DFT results

* gaseous GeCpMe3, name: (cyclopentadienyl)trimethylgermane: ωB97M-V//ωB97X-D3(BJ) (remark: not checked against measurements) vertical ionization energy 8.04 eV, adiabatic ionization energy 7.62 eV
* α-quartz silicon(IV) oxide (space group P3221), point defect Li_Si, at the chemical-potential limit giving the lowest formation energy, Δμ(Li) = -3.14 eV, Δμ(Si) = -6.86 eV (elemental references): r2SCAN with HSE06 band edges (remark: not converged with the cell's size; not checked against measurements) formation energy with Fermi level at valence band top (charge +3) 2.35 eV, formation energy with Fermi level at valence band top (charge +2) 3.72 eV
* zinc-blende carborundum, point defect C_i, 3C polytype, charge +1, spin 1/2, about D2 symmetry: DFT-HSE06 net spin on all the C atoms 0.84 electrons, net spin on all the Si atoms 0.16 electrons
* diamond cubic elemental silicon, H_i-Pt_Si associate, overall spin moment 1 μB when the defect charge is 0, 0 μB when it is -1: DFT-HSE06 (remark: the spin is unsure; such values missed their lab check) emission width at 0 K (hole capture at charge -1) 0.10 eV
* Ru(0001) (clean surface), reaction MoO2Cl2 → MoOCl2* + O* at a full inhibitor layer of ethanol (bound by EtOH → C2H5O* + ½ H2; 5.7 per nm²), less one molecule per cell,, 1.57 nm² slab cell, gas phase at 10 Pa: transition-state theory on optB88-vdW//r2SCAN+rVV10 (remark: not checked against measurements; from a constrained structure, not a true saddle; the inhibitors move aside, over an unknown barrier; the rate leaves out the wait in a deeper state, so may be far too fast; the top may be a constrained point on the way into the layer; with estimated vibrations) log10 of the reaction probability per collision (400 °C) -0.4
* hydrogen-covered Si(001)-(2×1) surface, apart from the reaction site, with one phosphorus atom directly underneath that site, reaction SiHCl3(g) → SiHCl2* + Cl* (dissociative adsorption) at the two atoms of one dimer (bare Si and bare Si), periodic surface cell, 2.36 nm²: transition-state theory on r2SCAN+rVV10 (remark: this method missed its lab check on barriers) log10 of the rate of crossing the barrier in s⁻¹ (from the gas at 1 Torr, per free site, 400 °C) 1.0, log10 of the rate of crossing the barrier in s⁻¹ (from the gas at 1 Torr, per free site, 600 °C) 1.0, log10 of the rate of crossing the barrier in s⁻¹ (from the gas at 1 Torr, per free site, 800 °C) 1.0, log10 of the rate of crossing the barrier in s⁻¹ (from the gas at 1 Torr, per free site, 1000 °C) 1.1, log10 of the rate constant of crossing the barrier in s⁻¹ (from the adsorbed state, 400 °C) 9.5, log10 of the rate constant of crossing the barrier in s⁻¹ (from the adsorbed state, 600 °C) 9.9
* amorphous HfO2 with 6.7 OH per nm², H2O adsorbed on a full inhibitor layer of chlorotrimethylsilane (bound by SiMe3Cl + H* → SiC3H9* + HCl; 2.5 per nm²), 1.19 nm² cell: transition-state theory on rev-vdW-DF2//r2SCAN+rVV10 (remark: r2SCAN+rVV10 missed its lab check on layers' densities and losses; one patch of a glass that a learned potential made) Arrhenius activation energy of molecular desorption (250 °C) 0.75 eV, log10 of the rate constant of molecular desorption in s⁻¹ (150 °C) 7.6, log10 of the rate constant of molecular desorption in s⁻¹ (250 °C) 9.3, log10 of the rate constant of molecular desorption in s⁻¹ (350 °C) 10.5, log10 of the rate constant of molecular desorption in s⁻¹ (450 °C) 11.3
* AlH2F* → AlHF* + H* step on the Al-terminated γ-TiAl(110) slab: RPBE//rev-vdW-DF2 energy of the transition state relative to the gas-phase reactant -1.39 eV
* W (wolfram) (space group Im-3m), random distribution of Al on the W sublattice, N_defects/N_sites = 6.0/100: DFT-PBEsol shortest distance from Al to the nearest Al 2.72 Å, shortest distance from Al to the nearest W 2.69 Å, shortest distance from W to the nearest W 2.65 Å
* gaseous Mg(OH)2, name: dihydroxomagnesium: PBE0-D3(BJ)//ωB97X-D3(BJ) (remark: not checked against measurements) vertical ionization energy 10.15 eV, adiabatic ionization energy 10.12 eV, adiabatic electron affinity 0.44 eV, anion vertical detachment energy 0.95 eV
* the gas-phase reaction Sb(OiPr)3 → SbH(OiPr)2 + Me2CO: r2SCAN-D4//PBE0-D3(BJ) (remark: not checked against measurements) activation enthalpy at 298 K (one step) 147.9 kJ/mol
* AlCl3 on bare h-La2O3(0001), molecular adsorption, coverage 0.83 nm⁻²: RPA@PBEsol//r2SCAN+rVV10 (remark: not checked against measurements; counts from the monomer, though the vapour can be largely dimers) adsorption energy (negative if bound) -3.38 eV
* gas-phase fragmentation of the MnI(CO)3⁻ anion to MnI(CO)2⁻ and neutral CO: ωB97M-V//ωB97X-D3(BJ) (remark: not checked against measurements; the double hybrid and the other functionals disagree; spin-contaminated) dissociation energy at 0 K 0.89 eV
* β-Si3N4(0001) surface terminated with 6.0 OH nm⁻² and 6.0 NH nm⁻², dicarbonyl(cyclopentadienyl)(ethyl)ruthenium adsorbed, simulation cell cross-section 1.50 nm²: transition-state theory on optB88-vdW//r2SCAN+rVV10 (remark: not checked against measurements; the slab has a lower form) Arrhenius activation energy of molecular desorption (250 °C) 0.71 eV, log10 of the rate constant of molecular desorption in s⁻¹ (150 °C) 9.1, log10 of the rate constant of molecular desorption in s⁻¹ (250 °C) 10.7, log10 of the rate constant of molecular desorption in s⁻¹ (350 °C) 11.8, log10 of the rate constant of molecular desorption in s⁻¹ (450 °C) 12.6
* H-terminated Si(001)-(2×1), reaction GeH4(g) + H* → GeH3* + H2(g) (exchange with a surface group; the molecule's Ge atom gives one of its own H atoms to the leaving group, and takes the surface's) at a surface Ge atom next to Ge, periodic surface cell, 2.36 nm²: rev-vdW-DF2//r2SCAN+rVV10 (remark: not checked against measurements) adsorption energy before reaction (negative if bound) -0.19 eV, reaction energy (from the separated reactants to the separated products) -0.48 eV, reaction energy (from the separated reactants to the adsorbed products, before desorption) -0.51 eV, desorption energy of the gaseous product 0.04 eV
* Al3Pd5 (space group Pbam), crystal structure from r2SCAN, cell edges c, a, b in order of increasing length: LAK + Boltzmann transport with a constant mean free path (remark: the same calculation in r2SCAN missed its lab check; a component's sign depends on the scattering that is assumed) ordinary weak-field Hall coefficient at 295 K (negative if electron-like) (field along a) -2.03 ×10⁻¹⁰ m³/C, ordinary weak-field Hall coefficient at 295 K (negative if electron-like) (field along b) -5.81 ×10⁻¹⁰ m³/C, ordinary weak-field Hall coefficient at 295 K (negative if electron-like) (field along c) -4.05 ×10⁻¹⁰ m³/C, ordinary weak-field Hall coefficient at 295 K (negative if electron-like) (averaged over directions) -3.96 ×10⁻¹⁰ m³/C
* gas-phase reaction Al(Me-amd)3 → Al(Me-amd)2 + Me-amd, Me-amd: N,N'-dimethylacetamidinato: r2SCAN-D4//PBE0-D3(BJ) (remark: not checked against measurements) bond dissociation enthalpy at 298 K 429.7 kJ/mol
* GaN (space group P63mc) with 2.08% Sn occupancy of the Ga sites (9.2×10²⁰ Sn atoms per cm³), regularly spaced neutral dopants, constrained to the pristine r2SCAN cell, no SO coupling: DFT-r2SCAN (remark: not checked against measurements) Fermi level above the conduction band edge 1.106 eV
* crystalline SiGe (F-43m) containing 6.25 Sn_Si impurities per hundred Si sites (1.5×10²¹ cm⁻³), ordered alloy phase, periodic dopants in the neutral charge state, undoped r2SCAN lattice vectors, spin-orbit effects omitted: HSE06 on r2SCAN geometries (remark: this method missed its lab check) computed change in the band gap on doping (between the host-like band edges) -0.061 eV
* Ge (germanium) (space group Fd-3m), substitutional Bi solute on the Ge site at a coherent (111) twin boundary, charge state 0, with its electron or hole retained, as under heavy doping: HSE06 on r2SCAN geometries (VASP) (remark: not checked against measurements; the cell has little or no gap) segregation energy (on the site nearest the fault plane, negative if bound) -0.069 eV
* α-aluminium oxide, point defect C_i, charge +1, spin 1/2, about C1 symmetry, nucleus: O with 4 Al at 1.86 to 2.00 Å, 2.4 Å from the atom with the most spin: DFT-HSE06 (remark: this charge is never the stable one) principal ¹⁷O hyperfine value (smallest in size) -24.3 MHz, principal ¹⁷O hyperfine value (middle in size) -24.4 MHz, principal ¹⁷O hyperfine value (largest in size) -48.3 MHz, core-polarization part of the isotropic ¹⁷O hyperfine coupling 5.84 MHz
* B2H6 adsorbed on the clean Co(0001) surface, coverage 1.19 per nm², reacted: split into B2H5 (on Co) and H (on Co), 2 B-H bonds opened: rev-vdW-DF2 shortest bond from adsorbate B to surface Co 2.07 Å
* interstitial H in a non-crystalline In-Ga-Zn mixed oxide (In:Ga:Zn = 1:3:6 by moles of metal), average of all samples: DD-PBE0 (remark: a learned potential made the glass; the activation energy is too high, to judge by measurements) long-range migration barrier from the deepest site (charge +1) 1.28 eV
* amorphous Si2N2O (1.7 NH2/nm², 3.4 OH/nm², 3.4 NH/nm²), reaction Ru(tmm)(CO)3 → RuC7H6O3* (in which the surface's Si-N bond parts; Ru(tmm)(CO)3 = tricarbonyl(trimethylenemethane)ruthenium), simulation cell cross-section 1.18 nm²: r2SCAN+rVV10 (remark: not checked against measurements; its edge-sharing tetrahedra may be unusually reactive; one patch of a glass that a learned potential made; the slab has a lower form) reaction energy (from the separated reactants to the adsorbed products) -0.68 eV